compound & space group & method & net spin moment [μB/atom] \\
\hline
BaZnO2 & P3121 & r²SCAN & 0.00 \\